Computed values

Crystal & Case & Functional & Ground-state Bader charge of B [e] \\
\hline
zinc-blende gallium arsenide & (B_Ga–Hᵢ) defect complex, charge +1, atom: B with 4 As at 2.14 to 2.17 Å, part of the defect & DFT (r2SCAN) & 0.24 \\